DFT results

[r2SCAN meta-GGA] CsNa4Ca2Lu9O18 in No. 12: volume per atom = 15.6 A^3/atom
[r2SCAN meta-GGA] BiMgTaO6 in No. 102: volume per atom = 12.1 A^3/atom
[vdW-DF-cx] TiNiAu in No. 129: calculated density = 11.73 g cm⁻³, signed distance to the hull of all other phases (positive above) = 13 meV per atom, DOS at E_F = 0.43 per eV per atom
[the study of doping limits (r²SCAN+rVV10, against HSE06's band edges)] RbYTe2 in No. 166: p-type Fermi-level pinning energy above the valence-band maximum = -0.50 eV, n-type doping limit below the conduction band minimum = -0.90 eV
[r2SCAN meta-GGA] α-ThSi2-type LaSi2 in I41/amd: calculated density = 4.94 g cm⁻³, signed distance to the hull of all other phases (positive above) = -13 meV per atom, cohesive energy = 5.13 eV per atom, DOS at E_F = 0.45 per eV per atom [lab value: density 5.1 g/cm³]
[r²SCAN+rVV10] La23CmCu24Bi32 in No. 82: calculated density = 9.63 g cm⁻³, cohesive energy = 4.30 eV per atom
[r²SCAN+rVV10] Ga2GeSiSe2 in No. 166: bulk modulus B_0 = 39 GPa
[r²SCAN+rVV10] BaSn2P2 in R-3m: modulus of rigidity (G) = 35 GPa, Young's modulus = 84 GPa
[HSE06 hybrid DFT] K2ZnSiSe4 in No. 121: calculated smallest direct gap = 3.51 eV, calculated electronic band gap E_g with SOC included = 3.31 eV
[r²SCAN+rVV10] Sc4Zr9S24 in No. 162: formation energy = -1.88 eV per atom
[r²SCAN+rVV10] YO(O2) in C2/m: formation energy = -2.32 eV per atom
[r2SCAN meta-GGA] TbNi3GaB in No. 191: formation energy = -0.58 eV per atom